orthorhombic ZnIrY₂ [Amm2], 193Ir Mössbauer parameters by DFT (r2SCAN) → Ir isomer shift δ (vs. Ir metal) 1.85 mm/s
monoclinic CoTl₂Cl₂F₂ [C2/m] by hybrid DFT (HSE06) → size of the largest magnetic moment inside any cobalt atomic sphere 2.57 μB
tetragonal CuRbCl₂F [I4/mcm] by r2SCAN+U → energy above the convex hull 34 meV/atom, density ρ 3.65 g/cm3
monoclinic Au₂Ba₅ [C2/c] by DFT (r2SCAN) → Fermi-level DOS including spin-orbit effects 1.01 per eV per atom
orthorhombic PaAuFrTe₃ [Cmcm] by r2SCAN+rVV10 shifted to the HSE06 gap → computed E_onset − Eg 0.06 eV, direct absorption edge (α = 10 μm⁻¹) 2.86 eV, direct optical absorption coefficient α at λ = 589 nm 1.1 per μm, ideal solar cell efficiency for a 0.5 μm thick absorber with direct absorption only 21.5 %
orthorhombic LaCaSi₃ [Cmcm] by DFT (r2SCAN) → perceptual lightness L* 70, CIELAB a* (+ red, − green) 5, CIELAB b* 1, C* value in CIELAB color space 5
tetragonal CrCuSr₂O₃S [P4/nmm] by r2SCAN + SOC → orbital magnetic moment of chromium with spins along c -0.023 μB, Cr orbital moment for magnetization along [1 −1 0] -0.027 μB
TiTaB [Cmcm] by DFT (r2SCAN) → average volume per atom 13 Å3/atom
monoclinic tribarium tungstate [P2₁/c] by r2SCAN + SOC → magnitude of the valence-band spin splitting 0.00 meV, valence-band spin-splitting strength αv 0.00 eV Å, CB spin splitting 0.00 meV, spin-splitting coefficient α for conduction electrons 0.00 eV Å
La8Mg [I4/mmm] by DFT (r2SCAN) → La 5d orbital occupancy per atom 2.4, DOS-weighted average of E − EF over occupied La 5d states -0.90 eV, La 4f orbital occupancy per atom 0.1, DOS-weighted average of E − EF over occupied La 4f states -0.56 eV
RbK2IBr4 [C2/c] by r2SCAN+rVV10 → magnitude of CQ(I) 2976 MHz, highest-frequency I NQR line 893 MHz
CoCr2GeO6 [R3] by r2SCAN+U → formation enthalpy -2.0 eV per atom